NiRhAsBi [No. 156] by DFT-LDA -> density of states within about 0.2 eV of the Fermi energy 0.685 states/eV per atom, average vF 5.007 10⁵ m/s
VNiSi [No. 216] by GGA-PBEsol -> formation energy per atom -0.36 eV atom⁻¹
AgCu4NiSn2 [No. 6], (010) plane strained biaxially by -0.8% by MACE-MPA-0 (machine-learned potential) -> E_strain 0.885 meV per atom, average in-plane normal stress (+ tensile, − compressive) -1.214 GPa
Co3NiSi4 [No. 146] by GGA-PBEsol -> density of states within about 0.2 eV of the Fermi energy 0.393 states/eV per atom
NiAl2 [Fm-3m], on the lattice of AuAl2 by SevenNet-0 (machine-learned potential) -> Voigt–Reuss–Hill shear modulus 25.34 GPa, aggregate Young's modulus Y (VRH) 63.41 GPa, elastic stiffness constant C11 71.89 GPa, elastic stiffness constant C12 27.82 GPa, elastic stiffness constant C44 27.81 GPa, Hill-averaged Poisson ratio 0.251
molybdenum monocarbide (MoC) [No. 156], (0001) plane strained biaxially by +1.5% by DFT-LDA (remark: doubtful) -> E_strain 10.02 meV per atom
TaPO [No. 14] by GGA-PBE -> average volume per atom 14.5 Å³ per atom
MoAg [No. 65], ε_[001] = -1%, uniaxial by PET-OMAD-S (machine-learned potential) (remark: without LO-TO splitting) -> maximum zone-center phonon frequency (no LO-TO splitting) 215 cm^-1
cubic perovskite rubidium lead triiodide by GGA-PBE -> direction-averaged hole mass mh (harmonic mean) 0.106 m0, Voigt–Reuss–Hill shear modulus 6.68 GPa, aggregate Young's modulus Y (VRH) 17.48 GPa, elastic stiffness constant C11 35.57 GPa, elastic stiffness constant C12 5.05 GPa
GaAlAsBi [No. 24], (001) plane strained biaxially by -2% by DFT-LDA -> E_strain 6.190 meV per atom, average in-plane normal stress (+ tensile, − compressive) -1.959 GPa
Cu3TaAs2I2 [Cmm2], -0.75% biaxial strain in the (010) plane by HSE06 hybrid DFT -> calculated VBM–CBM gap 1.09 eV
HgBe3S3Se [No. 156] by GGA-PBE (remark: doubtful) -> total (electronic + ionic) dielectric constant 10.7
ordered MgS0.2Te0.8 [No. 160] by SevenNet-l3i5 (machine-learned potential) (remark: without LO-TO splitting) -> maximum zone-center phonon frequency (no LO-TO splitting) 323 cm^-1
K4SrSe2F2 [P4/mmm], +1.2% uniaxial strain along [001] by PBE0@PBE -> calculated minimum direct band gap 2.965 eV
LiCd5O3F5 [No. 160] by SevenNet-l3i5+D3(BJ) (machine-learned potential) -> lowest optical phonon frequency at Γ (imaginary shown as negative) 42.60 cm^-1
Pb2ZrHfO6 [No. 99] by GGA-PBE -> calculated VBM–CBM gap 2.24 eV
tetragonal BiOCl [P4/nmm], at 4 GPa by LDA (VWN) -> calculated minimum direct band gap 2.839 eV [measured: BiOCl (P4/nmm) at ambient pressure: smallest direct gap = 3.5 eV (298 K, optical absorption)]
In2CdF4 [No. 139] by GGA-PBEsol -> direction-averaged hole mass mh (harmonic mean) 2.452 m0
GeHf5N8 [No. 6] by PET-MAD-S 1.6 (machine-learned potential) (remark: without LO-TO splitting) -> maximum zone-center phonon frequency (no LO-TO splitting) 861 cm^-1
K2LiLuCl6 [No. 166] by DFT-LDA -> average volume per atom 24.1 Å³ per atom
ordered Sn0.125Si0.875 [No. 215], ε_[110] = +1.5%, uniaxial by r2SCAN meta-GGA -> density 2.991 g/cm^3, average distance from each atom to its closest neighbor 2.399 angstrom, shortest Si–neighbor distance in the first coordination shell 2.380 angstrom, largest Si–ligand distance in the first coordination shell 2.539 angstrom
chalcopyrite zinc silicon arsenide by PBE0@PBE -> calculated minimum direct band gap 2.398 eV [measured: smallest direct gap = 2.12 eV (300 K, reflectance spectra)]
Mg4Zn4S5Se3 [No. 160], (0001) plane strained biaxially by -1% by SevenNet-0 (machine-learned potential) -> E_strain 1.563 meV per atom, average in-plane normal stress (+ tensile, − compressive) -1.100 GPa
In4Te2SeS [No. 6] by DFT-LDA (remark: doubtful: it includes the strain energy of another functional's geometry) -> formation energy per atom -0.38 eV atom⁻¹